DFT results

| Compound | Space group | Functional | Result | lab value |
|---|---|---|---|---|
| monoclinic Ca3PuN4 | #12 | r2SCAN shifted to the HSE06 gap | refractive index in the long-wavelength limit 2.65; high-frequency dielectric constant 7.04; refractive index at 589 nm 2.93; birefringence Δn at long wavelengths 0.096; birefringence Δn at 589 nm 0.462; direct absorption edge (α = 1 μm⁻¹) 1.86 eV | - |
| Na3CeI6 | C2 | r2SCAN+U shifted to the HSE06 gap | refractive index in the long-wavelength limit 1.76; high-frequency dielectric constant 3.11; refractive index at 589 nm 1.80; birefringence Δn at long wavelengths 0.011; birefringence Δn at 589 nm 0.012; V-number 34 | - |
| Cs2Pb3 | C2/c | r2SCAN shifted to the HSE06 gap | refractive index in the long-wavelength limit 5.14 | - |
| monoclinic FeCl2 | #12 | r2SCAN+U+rVV10 shifted to the HSE06 gap | refractive index in the long-wavelength limit 1.89; high-frequency dielectric constant 3.58; refractive index at 589 nm 1.93; birefringence Δn at long wavelengths 0.085; birefringence Δn at 589 nm 0.097; V-number 29 | FeCl2 (lawrencite, R-3m): refractive index = 1.57 (at 589 nm) |
| CeEuAgTe2Se | Cmcm | r2SCAN+rVV10 shifted to the HSE06 gap | refractive index in the long-wavelength limit 2.83; high-frequency dielectric constant 7.99; refractive index at 589 nm 2.66; birefringence Δn at long wavelengths 0.136; birefringence Δn at 589 nm 0.006; direct absorption edge (α = 1 μm⁻¹) 1.57 eV | - |
| monoclinic Tl2Hg2NiCl8 | #12 | r2SCAN+U+rVV10 shifted to the HSE06 gap | refractive index in the long-wavelength limit 2.02; high-frequency dielectric constant 4.08; refractive index at 589 nm 2.08; birefringence Δn at long wavelengths 0.196; birefringence Δn at 589 nm 0.221; V-number 22 | - |
| triclinic K6Co3Cl14 | #1 | r2SCAN+U+rVV10 shifted to the HSE06 gap | refractive index in the long-wavelength limit 1.77; high-frequency dielectric constant 3.15; refractive index at 589 nm 1.98; birefringence Δn at long wavelengths 0.046; birefringence Δn at 589 nm 0.145; direct absorption edge (α = 1 μm⁻¹) 1.73 eV | - |
| triclinic FrVS3 | #2 | r2SCAN+rVV10 shifted to the HSE06 gap | refractive index in the long-wavelength limit 2.56; high-frequency dielectric constant 6.64; refractive index at 589 nm 2.66; birefringence Δn at long wavelengths 0.668; birefringence Δn at 589 nm 0.585; direct absorption edge (α = 1 μm⁻¹) 1.64 eV | - |
| monoclinic Cs2Sc2UTe6 | #12 | r2SCAN+rVV10 shifted to the HSE06 gap | refractive index in the long-wavelength limit 2.49; high-frequency dielectric constant 6.23; refractive index at 589 nm 2.74; birefringence Δn at long wavelengths 0.274; birefringence Δn at 589 nm 0.483; direct absorption edge (α = 1 μm⁻¹) 1.90 eV | - |
| monoclinic Cs8I3Br4 | #12 | r2SCAN+rVV10 shifted to the HSE06 gap | refractive index in the long-wavelength limit 1.94; high-frequency dielectric constant 3.76; refractive index at 589 nm 1.50; birefringence Δn at long wavelengths 0.056; birefringence Δn at 589 nm 0.065; direct absorption edge (α = 1 μm⁻¹) 0.69 eV | - |
| monoclinic AuCrO4 | #11 | r2SCAN+U shifted to the HSE06 gap | refractive index in the long-wavelength limit 3.88; refractive index at 589 nm 2.06 | - |
| Li2IrO3 | C2/c | r2SCAN shifted to the HSE06 gap | refractive index in the long-wavelength limit 2.65; high-frequency dielectric constant 7.05; refractive index at 589 nm 3.24; birefringence Δn at long wavelengths 0.496; birefringence Δn at 589 nm 1.700; direct absorption edge (α = 1 μm⁻¹) 1.73 eV | - |
| Rb2CoCrS4 | Fddd | r2SCAN+rVV10 shifted to the HSE06 gap | refractive index in the long-wavelength limit 2.63; high-frequency dielectric constant 7.13; refractive index at 589 nm 2.73; birefringence Δn at long wavelengths 0.957; birefringence Δn at 589 nm 1.342; direct absorption edge (α = 1 μm⁻¹) 0.96 eV | - |
| CaCuPtO4 | C2/c | r2SCAN shifted to the HSE06 gap | refractive index in the long-wavelength limit 2.25; high-frequency dielectric constant 5.06; refractive index at 589 nm 2.34; birefringence Δn at long wavelengths 0.158; birefringence Δn at 589 nm 0.185; V-number 16 | - |
| orthorhombic CaVSb2O8 | #65 | r2SCAN+U shifted to the HSE06 gap | refractive index in the long-wavelength limit 2.06; high-frequency dielectric constant 4.25; refractive index at 589 nm 2.13; birefringence Δn at long wavelengths 0.171; birefringence Δn at 589 nm 0.197; direct absorption edge (α = 1 μm⁻¹) 3.57 eV | - |
| BiGaV2S6 | P21/m | r2SCAN+rVV10 shifted to the HSE06 gap | refractive index in the long-wavelength limit 2.94; high-frequency dielectric constant 8.65; refractive index at 589 nm 3.33; birefringence Δn at long wavelengths 0.214; birefringence Δn at 589 nm 1.134; direct absorption edge (α = 1 μm⁻¹) 1.67 eV | - |